First-principles data

We ran r²SCAN+U shifted to the HSE06 gap on Fe$_4$P$_3$O$_{12}$ (C2/c) and found that its long-wavelength refractive index is 2.15, its high-frequency dielectric constant ε$_∞$ is 4.61, its index of refraction n for 589 nm light is 1.71, its optical birefringence (λ → ∞) is 0.663, its 589 nm birefringence is 0.120 and its E$_{onset}$ (direct absorption, α = 1/μm) is 0.94 eV.
When GaPdMg$_3$ (Pm) is calculated with DFT (r2SCAN), the average Bader volume per Mg atom is 8.8 Å³, the average Bader volume per Pd atom is 36.0 Å³ and the average Bader volume per Ga atom is 29.8 Å³.